The (10-12) face of hafnium zirconium nitride HfZr4N [P63/mmc] was studied in r²SCAN, where its surface energy equals 1.89 J/m2.
Within r2SCAN+rVV10, a (010)-oriented InAsTe3 surface [Cmc21] is found to have a surface energy of 0.15 J/m2.
Within r²SCAN, the (10-2) face of lanthanum iridium germanide La2IrGe [P21/m] is found to have a surface energy of 0.87 J/m2.
The (112) face of calcium zinc silicide CaZn2Si2 [I4/mmm] was studied in r2SCAN+rVV10, where its surface energy equals 0.93 J/m2.
The (11-3) face of tantalum vanadium silicide Ta3V7Si6 [Cm] was studied in r²SCAN, where its surface energy equals 2.66 J/m2.
Within r²SCAN, the (201) face of Hf-Mo-Ni compound HfMoNi6 [Pmm2] (no spin) is found to have a surface energy of 2.48 J/m2.
Within r²SCAN, the (001) surface of Ca2Ni7ZnP3 [I-4m2] is found to have a surface energy of 1.19 J/m2.
a (10-11)-oriented Pb3(AsO4)2 surface [R-3m] was studied in r²SCAN (remark: may be polar), where its surface energy equals 0.66 J/m2.
The (110) face of thorium cobalt silicide ThCoSi3 [I4mm] (no spin) was studied in r²SCAN, where its surface energy equals 1.53 J/m2.
Within r²SCAN, the (201) face of manganese gallium germanide Mn2Ga2Ge [C2/m] is found to have a surface energy of 1.02 J/m2.
Within r²SCAN, the (311) face of Fe-Co-Ni compound FeCo4Ni8 [C2/m] is found to have a surface energy of 2.22 J/m2.
Within r2SCAN+rVV10, the (10-16) surface of W3MoSe8 [P-6m2] (remark: may be polar) is found to have a surface energy of 1.20 J/m2.
Within r²SCAN, the (113) surface of BaMg4Si3 [P4/mmm] is found to have a surface energy of 0.87 J/m2.
a (110)-oriented half-Heusler TiCoSb surface (no spin) was studied in r²SCAN, where its surface energy equals 1.92 J/m2.
The (100) surface of LiScCuAl [F-43m] was studied in r²SCAN, where its surface energy equals 1.55 J/m2.
Within r²SCAN, a (014)-oriented perovskite CaSnO3 surface is found to have a surface energy of 1.51 J/m2.